Calculated properties

optB86b-vdW predicts that LaIr2Ga2 in I4/mmm has a theoretical energy gap of 0.0 eV.
PET-OMAD-S (machine-learned potential) predicts that Rh2ZnPdBi8 in Fmmm has an average volume per atom of 26 Å³/atom.
SevenNet-0 (machine-learned potential) gives SrPdSb in P63/mmc a bulk modulus of 54 GPa.
r²SCAN predicts that KAg2TlSe2 in P-3m1 has a softest optical mode frequency at q = 0 (negative if unstable) of 42.49 cm⁻¹.